Simulation summary

r2SCAN meta-GGA predicts that the (107) face of orthorhombic Ba₃Au₄Ga₄ intermetallic (Immm, No. 71) has a surface energy γ of 0.7 J/m2.

r2SCAN+rVV10 gives monoclinic Sb₄O₄BrF₃(010) surface (Pc, No. 7) a surface energy γ of 0.4 J/m2.

r2SCAN+rVV10 gives tetragonal Be₃P₂Se₂(103) surface (I4₁/amd, No. 141) a surface energy γ of 1.0 J/m2.

r2SCAN meta-GGA predicts that the (118) face of tetragonal LiGe (lithium germanide) (I4₁/amd, No. 141) has a surface energy γ of 0.6 J/m2.